DFT results

orthorhombic Ti18Mo6N23 (space group Pmmm, no. 47); r2SCAN; density: 6.38 g/cm³; energy above competing phases: 35 meV/atom; cohesive energy: 6.43 eV/atom; states at Fermi level: 0.35 per eV per atom
tetragonal Y5GaTe4 (space group I4/m, no. 87); r2SCAN+rVV10; density: 5.97 g/cm³; energy above competing phases: 7 meV/atom; cohesive energy: 4.94 eV/atom; states at Fermi level: 0.36 per eV per atom
monoclinic Cd2Ge2AsP3 (space group C2, no. 5); r2SCAN; density: 4.83 g/cm³; energy above competing phases: 3 meV/atom; cohesive energy: 3.03 eV/atom
ScNbFeAl3 (space group P-3m1); r2SCAN; density: 4.74 g/cm³; energy above competing phases: 30 meV/atom; cohesive energy: 4.72 eV/atom; states at Fermi level: 0.50 per eV per atom
hexagonal Ag5Al6O12 (space group P-62m, no. 189); r2SCAN; density: 5.75 g/cm³; energy above competing phases: 46 meV/atom; cohesive energy: 5.26 eV/atom; states at Fermi level: 0.25 per eV per atom
LaSi (space group Cmcm); r2SCAN; density: 5.37 g/cm³; energy above competing phases: -33 meV/atom; cohesive energy: 5.11 eV/atom; states at Fermi level: 0.72 per eV per atom; vs expt.: LaSi (orthorhombic, Pnma): density 5.386 g/cm³ (X-ray density)
rhombohedral Mn2Co3Sb2 (space group R3m, no. 160); r2SCAN; density: 8.69 g/cm³; energy above competing phases: 27 meV/atom; cohesive energy: 3.82 eV/atom; states at Fermi level: 0.30 per eV per atom
triclinic NaSi13C12H9 (space group P1, no. 1); r2SCAN; density: 2.18 g/cm³; cohesive energy: 5.19 eV/atom
rhombohedral BiSiSe3 (space group R-3, no. 148); r2SCAN+rVV10; density: 5.75 g/cm³; cohesive energy: 3.57 eV/atom
orthorhombic strontium indium sulfide (space group Cccm, no. 66); r2SCAN+rVV10; density: 4.12 g/cm³; cohesive energy: 4.07 eV/atom
tetragonal Mn3Al (space group I4/mmm, no. 139); r2SCAN; density: 5.94 g/cm³; energy above competing phases: -24 meV/atom; cohesive energy: 3.51 eV/atom; states at Fermi level: 0.54 per eV per atom
tetragonal ZrNiP2 (space group P4/nmm, no. 129); r2SCAN; density: 6.07 g/cm³; energy above competing phases: 26 meV/atom; cohesive energy: 5.30 eV/atom; states at Fermi level: 0.26 per eV per atom